Calculations on the (110) face of MgCs₃H₅ (I4/mcm, no. 140) (top layer a half-occupied layer of Cs₂H₂, then Cs) with r²SCAN yield an outward relaxation of surface Cs atoms relative to the slab center of -0.25 Å and an outward relaxation of surface H atoms relative to the slab center of 0.02 Å. With r²SCAN+rVV10, we obtain for the (010) face of GaYSr₂Te₅ (Cmc2₁, no. 36) (top layer YTe, then Te) an outward relaxation of surface Y atoms relative to the slab center of -0.29 Å and an outward relaxation of surface Te atoms relative to the slab center of 0.11 Å. With r²SCAN, we obtain for the (311̄) face of MgSr₂TeO₆ (C2/m, no. 12) (top layer O, then O) an outward relaxation of surface O atoms relative to the slab center of -0.21 Å. Calculations on the (100) face of Ru₂Y₅ (C2/c, no. 15) (top layer Y, then Ru) with r²SCAN yield an outward relaxation of surface Y atoms relative to the slab center of -0.10 Å. Calculations on the (100) face of In₂CuAsTe₂ (I4̄m2, no. 119) (top layer In2CuAsTe2, then In2CuAsTe2) with r²SCAN+rVV10 yield an outward relaxation of surface Te atoms relative to the slab center of 0.27 Å, an outward relaxation of surface Cu atoms relative to the slab center of -0.47 Å and an outward relaxation of surface As atoms relative to the slab center of 0.22 Å. With r²SCAN, we obtain for the (100) face of AlTiAu₂ (Fm3̄m, no. 225) (top layer a half-occupied layer of Au, then TiAl) an outward relaxation of surface Au atoms relative to the slab center of -0.26 Å. With r²SCAN+rVV10, we obtain for the (010) surface of AuAlSe2 (Ibam) (ending in Se over AuAl) an outward relaxation of surface Se atoms relative to the slab center of 0.02 Å. Calculations on the (111̄) face of Ni₃Mo₂O₁₁Te (C2/m, no. 12) (top layer O, then NiO, O and NiO₂) with r²SCAN+U yield an outward relaxation of surface O atoms relative to the slab center of 0.04 Å. With r²SCAN, we obtain for the (10-10) surface of GdZnIn (P63/mmc) (ending in ZnIn over 2 Gd) an outward relaxation of surface Zn atoms relative to the slab center of 0.04 Å and an outward relaxation of surface In atoms relative to the slab center of 0.13 Å. With r²SCAN, we obtain for the (011) face of indium oxyfluoride (Fddd, no. 70) (top layer a half-occupied layer of F, then O) an outward relaxation of surface F atoms relative to the slab center of -0.24 Å. Calculations on the (01-12) surface of La2Zn17 (R-3m) (ending in half a plane of Zn over La) with r²SCAN yield an outward relaxation of surface Zn atoms relative to the slab center of -0.17 Å. Calculations on the (102̄) face of CoB₂S₄O₁₆ (P2₁/c, no. 14) (top layer a half-occupied layer of O, then a half-occupied layer of O and S) with r²SCAN+U yield an outward relaxation of surface O atoms relative to the slab center of 0.00 Å. Calculations on the (100) face of Cr₂FeSe₄ (C2/m, no. 12) (top layer a half-occupied layer of Fe, then Se) with r²SCAN yield an outward relaxation of surface Fe atoms relative to the slab center of -0.55 Å. Calculations on the (101) face of Ir₃NiTi₄ (I4/mmm, no. 139) (top layer a half-occupied layer of Ni, then Ti) with r²SCAN yield an outward relaxation of surface Ni atoms relative to the slab center of -0.48 Å. Calculations on the (010) face of BaTe₂O₆ (Cmcm, no. 63) (top layer Ba, then O and 4 O) with r²SCAN yield an outward relaxation of surface Ba atoms relative to the slab center of -0.45 Å. Calculations on the (011) face of SnCa₂Se₃ (Immm, no. 71) (top layer a half-occupied layer of Sn, then Se) with r²SCAN+rVV10 yield an outward relaxation of surface Sn atoms relative to the slab center of -0.16 Å. Calculations on the (010) face of ZnBaGeSe₄ (Ama2, no. 40) (top layer Se, then GeSe₂ (out of ZnGeSe₂), Zn (out of ZnGeSe₂), Se and 2 Ba) with r²SCAN+rVV10 yield an outward relaxation of surface Se atoms relative to the slab center of -0.14 Å. With r²SCAN, we obtain for the (103) face of Os₂NdSi₂ (I4/mmm, no. 139) (top layer Os, then Si) an outward relaxation of surface Os atoms relative to the slab center of -0.16 Å. Calculations on the (130) surface of Ti6SiN4 (Cmcm) (ending in half a plane of Si over Ti) with r²SCAN yield an outward relaxation of surface Si atoms relative to the slab center of 0.22 Å. With r²SCAN, we obtain for the (110) face of CaReO₄Cl·2H₂O (Cmcm, no. 63) (top layer Ca, then O) an outward relaxation of surface Ca atoms relative to the slab center of -0.32 Å. With r²SCAN, we obtain for the (100) face of cubic Laves phase Mn₂U (top layer a half-occupied layer of Mn, then U) an outward relaxation of surface Mn atoms relative to the slab center of -0.92 Å. With r²SCAN, we obtain for the (010) face of Nb₂Sn₂O₇ (C2/m, no. 12) (top layer Sn, then 2 O) an outward relaxation of surface Sn atoms relative to the slab center of -0.01 Å. Calculations on the (011) surface of Y6GaAl2 (Immm) (ending in half a plane of Ga over YAl) with r²SCAN yield an outward relaxation of surface Ga atoms relative to the slab center of -0.70 Å. With r²SCAN, we obtain for the (111) face of AuCu3-type Sn₃Yb (top layer Sn3Yb, then Sn3Yb) an outward relaxation of surface Yb atoms relative to the slab center of -0.17 Å and an outward relaxation of surface Sn atoms relative to the slab center of 0.00 Å. With r²SCAN, we obtain for the (110) face of WZn₃N₄ (Pmn2₁, no. 31) (top layer Zn, then N and Zn) an outward relaxation of surface Zn atoms relative to the slab center of -0.29 Å. With r²SCAN, we obtain for the (110) face of columbite-type zinc metavanadate (top layer O, then O and V) an outward relaxation of surface O atoms relative to the slab center of -0.57 Å. Calculations on the (010) face of SnBa₂F₈ (C2/m, no. 12) (top layer 2 F, then Ba₂SnF₄) with r²SCAN yield an outward relaxation of surface F atoms relative to the slab center of -0.12 Å. Calculations on the (111) face of GaSbS₃ (Pnma, no. 62) (top layer S, then Sb, S and S) with r²SCAN+rVV10 yield an outward relaxation of surface S atoms relative to the slab center of 0.28 Å. Calculations on the (001) surface of CsTi2Cl7 (P21/m) (ending in CsCl3 over Ti2Cl) with r²SCAN+U+rVV10 yield an outward relaxation of surface Cl atoms relative to the slab center of 0.05 Å and an outward relaxation of surface Cs atoms relative to the slab center of -0.26 Å. With r²SCAN, we obtain for the (100) face of SnGe₇ (P4̄3m, no. 215) (top layer a half-occupied layer of SnGe, then 2 Ge) an outward relaxation of surface Sn atoms relative to the slab center of -0.57 Å and an outward relaxation of surface Ge atoms relative to the slab center of -0.03 Å. With r²SCAN+rVV10, we obtain for the (112) surface of AgAuCl4 (C2/c) (ending in Cl over Cl) an outward relaxation of surface Cl atoms relative to the slab center of 0.14 Å. With r²SCAN, we obtain for the (110) face of Ni₄Ta₅P₄ (I4/m, no. 87) (top layer Ni, then Ta) an outward relaxation of surface Ni atoms relative to the slab center of -0.29 Å.